## LiIrZnH6 (F-43m)
r2SCAN results
theoretical density: 6.55 g/cm³
atomization energy per atom: 2.93 eV per atom

## CaTi$_{5}$Ag intermetallic (#1)
r2SCAN results
theoretical density: 4.68 g/cm³
decomposition energy ΔE$_{d}$ (compound minus competing phases): 136 meV atom⁻¹
atomization energy per atom: 4.00 eV per atom
DOS at the Fermi level: 0.71 per eV per atom

## gold selenide AuSe (#12)
HSE06 with spin-orbit coupling results
computed bandgap energy: 0.47 eV
observed: band gap 0.6 eV (α, bulk)

## Y2MgAl4TiO12 (Pm)
r2SCAN results
shear modulus μ: 114 GPa
elastic modulus: 290 GPa

## lanthanum scandium nitride LaSc$_{2}$N$_{3}$ (#11)
r2SCAN results
volume per atom: 15.1 Å^3/atom

## Co$_{3}$Cu$_{5}$ intermetallic (#123)
PBEsol results
volume per atom: 11.0 Å^3/atom

## ε-Fe$_{2}$N, (21$\bar{3}$1) slab
r2SCAN results
surface energy γ: 1.31 J/m2

## Bi$_{3}$O$_{2}$S$_{2}$F (#107)
HSE06 results
computed bandgap energy: 1.16 eV

## Li3FeN2 (Ia-3)
r2SCAN results
incompressibility: 104 GPa

## zirconium platinum silicide Zr$_{4}$PtSi$_{4}$ (#12), (114) slab
r2SCAN results
electron work function: 4.34 eV

## barium strontium copper selenide Ba$_{3}$SrCu$_{2}$Se$_{4}$ (#121)
r2SCAN results
volume per atom: 31.1 Å^3/atom

## niobium technetium oxide Nb$_{5}$TcO$_{15}$ (#9)
r2SCAN results
shear modulus μ: 66 GPa
elastic modulus: 167 GPa

## Ir$_{2}$FeGa intermetallic (#225), (331) slab
r2SCAN results
surface energy γ: 2.14 J/m2

## copper aluminum nitride CuAlN$_{2}$ (#122)
r²SCAN+rVV10 results
net spin moment: 0.00 μB per atom

## Y$_{2}$SiI$_{2}$ (#164)
r2SCAN results
net spin moment: 0.00 μB per atom

## magnesium cobalt oxide MgCoO$_{3}$ (#2)
r²SCAN+U results
theoretical density: 4.65 g/cm³
decomposition energy ΔE$_{d}$ (compound minus competing phases): 97 meV atom⁻¹

## TiNiH3 (Cmcm)
r2SCAN results
theoretical density: 5.35 g/cm³
decomposition energy ΔE$_{d}$ (compound minus competing phases): -11 meV atom⁻¹
atomization energy per atom: 3.62 eV per atom
DOS at the Fermi level: 0.32 per eV per atom

## copper zirconium molybdenum nitride CuZr$_{2}$MoN$_{4}$ (#2)
r2SCAN results
enthalpy of formation: -1.12 eV per atom

## TiFeRhGa (F-43m)
revTPSS results
net spin moment: 0.00 μB per atom

## NaV(SO$_{4}$)F$_{2}$ (#14)
r²SCAN+U results
remark: the magnetic order is undecided
largest site-resolved magnetic moment: 1.53 μ_B
magnetization: 0.20 T
energy of the lowest non-ferromagnetic order relative to the ferromagnetic state: 0.0 meV per magnetic atom

## Ti4Co6Rh2In3Ga (R-3m)
r2SCAN results
shear modulus μ: 84 GPa
elastic modulus: 216 GPa

## Al$_{6}$O$_{8}$(O$_{2}$) (#12)
r2SCAN results
theoretical density: 3.73 g/cm³
decomposition energy ΔE$_{d}$ (compound minus competing phases): 240 meV atom⁻¹
atomization energy per atom: 5.99 eV per atom

## Co$_{3}$CuAl$_{4}$ intermetallic (#229), (110) slab
r2SCAN results
surface energy γ: 1.94 J/m2

## gold indium molybdenum sulfide AuInMoS$_{4}$ (#3)
r²SCAN+rVV10 results
enthalpy of formation: -0.64 eV per atom